| crystal | system | functional | remark | result |
|---|---|---|---|---|
| gaseous MnH(CO)5 | name: pentacarbonylhydridomanganese | ωB97X-D3(BJ) | - | energy of zero-point vibrations 1.392 eV |
| the aqueous cleavage of the Si-O bond of Si(OSiH3)F2-OSiH3 (a cluster model of SiO2) by HO2⁻ (keeping its O-O bond) | 3 further explicit waters, etchant at 1 mol/L, associative path | r2SCAN-D4/SMD//B3LYP-D4 | this method missed its lab check | ΔG(separated reactants → reactant complex) at 25 °C 22.0 kJ/mol; ΔG(INT1, adduct) at 25 °C relative to separated reactants -33.9 kJ/mol; ΔG_TS2 relative to the free reactants (Si-O bond forming, T = 25 °C) -7.5 kJ/mol; ΔG(separated reactants → adduct Int2) at 25 °C -11.5 kJ/mol; ΔG(TS3, 3 H transfers) vs. separated reactants at 25 °C 11.9 kJ/mol; Gibbs free energy of the third intermediate (adduct) relative to the separated reactants at 25 °C 6.5 kJ/mol |
| one I atom filling a single Ti vacancy 4.0 Å beneath the Al-terminated (110) facet of Al3Ti | I shifts off the site during geometry optimization | rev-vdW-DF2 | this method missed its lab check on pure metals; a host atom moved far off its site | I_Ti defect formation energy with chemical potentials fixed by gas-phase HI minus ½ H2 for I and the elemental solid for Ti 3.18 eV |
| the gas-phase dissociation As(SH)2 → As(SH) + SH | - | r2SCAN-D4//ωB97X-D3(BJ) | not checked against measurements | D_0 2.56 eV |
| isolated Tc⁰–La⁰ atom pair | lowest electronic state found, the interaction energy over the bare nuclei's repulsion | scalar-relativistic r2SCAN | not checked against measurements; r2SCAN's free Tc atom has a configuration that isn't the lowest in CCSD(T); r2SCAN's free La atom has a configuration that isn't the lowest in CCSD(T) | interatomic screening function at 1.8 Å separation -6.09e-05; interatomic screening function at 2 Å separation -0.000222 |
| zinc-blende carborundum | point defect Mo_Si, charge +2, no free-carrier scattering | PBEsol (partly with r2SCAN force constants) + T-matrix and Boltzmann transport | the same calculation in r2SCAN missed its lab check on dopants that give free carriers; the defect's scattering is probably a little low; may not be converged in the phonon mesh; rough, as it's largely extrapolated to long waves; from a small supercell, whose images affect the defect strongly | lattice thermal conductivity κL (300 K, 1e21 defects/cm³) 66.1 W/mK |
| magnesium monoxide | (N_O + V_Mg) complex, charge -2, spin 1/2, about C4v symmetry, nucleus: O with 6 Mg at 2.09 to 2.18 Å, 2.96 Å from the atom with the most spin, mean of 4 alike | HSE06 | - | isotropic ¹⁷O hyperfine constant A_iso -5.13 MHz; ¹⁷O axial hyperfine parameter b with A∥ = a + 2b -2.68 MHz; ¹⁷O CQ -0.12 MHz; atomic spin population (Voronoi partitioning) 0.014 electrons; s contribution to the site's PAW-sphere spin magnetisation 0.001 electrons; integrated p spin density inside the atomic PAW sphere 0.012 electrons |
| dissociative attachment process e + MoF5(OH) → F + MoF4(OH)⁻ in the gas phase | - | r2SCAN-D4//ωB97X-D3(BJ) | not checked against measurements | 0 K thermochemical limit for the reaction 1.36 eV |
| the reaction CHC* + O* → C2* + OH* on Mo(321) | - | RPBE//rev-vdW-DF2 | - | ΔE‡ from the separately adsorbed reactants 1.51 eV |
| α-cristobalite SiO2(101) with 4.9 NH2 per nm² | band of the symmetric N-H stretch of weakly hydrogen-bonded NH2 bonded to Si (the lower in wavenumber of 2 such; one mode per cell) at the reacting site before the step N-H* + Hf(NEtMe)4 → N-Hf(NEtMe)3* + HNEtMe, 1.6 nm² cell | r2SCAN+rVV10 | such values missed their lab check in r2SCAN+rVV10; one of several forms of this termination | wave number (harmonic) 3422 cm^-1; harmonic wavenumber with deuterium substituted for hydrogen 2484 cm^-1 |
| NH2/NH-terminated amorphous Si3N4 (4.3 NH2/nm², 4.3 NH/nm²) | reaction [C6H4N3]* + Mo(CO)6 → [C6H4N3]Mo(CO)5* + CO at a full inhibitor layer of benzotriazole (bound by benzotriazole + NH2* → C6H4N3* + NH3; 3.4 per nm²), 1.16 nm² cell, gas at 10 Pa | transition-state theory on HSE06-D3(BJ)//r2SCAN+rVV10 | not checked against measurements; its edge-sharing tetrahedra may be unusually reactive; one patch of a glass that a learned potential made; other bonds change too; the slab has a lower form; with estimated vibrations | log10(r_net / s⁻¹) per site at 150 °C, competing reactions neglected -14.3; log10(r_net / s⁻¹) per site at 250 °C, competing reactions neglected -11.6; log10(r_net / s⁻¹) per site at 350 °C, competing reactions neglected -9.8 |
| initially bare (110)-oriented rutile TiO2 after a surface uptake of 7.8 × 10¹⁴ HCl/cm² | 1.15 nm² cell | r2SCAN+rVV10 | a rebuilt layer, which a real surface needn't reach; sensitive to the slab's thickness | total number of ruptured back bonds in the cell 4 |
| β-ZrF4(100) surface | reaction Zr* + 4 F* + 2 HI(g) → Zr vacancy + ZrF2I2(g) + 2 HF(g) at a top Zr atom (originally bonded to 6 F), 1.54 nm² cell | rev-vdW-DF2//r2SCAN+rVV10 | r2SCAN+rVV10 missed its lab check on which materials etch | energy of the overall reaction per atom removed 3.28 eV |
| an isolated pair of neutral Al and Zn atoms | lowest electronic state found, classical scattering by the repulsive part of the potential, by centre-of-mass energy | scalar-relativistic ωB97M-V | not checked against measurements | σMT(E = 100 eV) 2.95 Å²; σMT(E = 300 eV) 1.76 Å²; σMT(E = 1000 eV) 0.863 Å²; σMT(E = 3000 eV) 0.398 Å² |
| electron-impact ion-pair formation from gas-phase H2Se giving SeH⁺ and H⁻ | - | ωB97M-V//ωB97X-D3(BJ) | not checked against measurements | 0 K thermochemical limit for the reaction 12.27 eV |
| vitreous Si4O5N2 | one CO2 molecule | r2SCAN+rVV10 | not checked against measurements; a learned potential made the glass; for the intact gas, which may also react with the glass | energy of solution at the energetically preferred site (w.r.t. the free gas, negative means bound, median of 5 model cells) -0.46 eV; ZPE-corrected solution energy at the most stable site (relative to the free gas, negative if bound, median of 5 cells) -0.42 eV |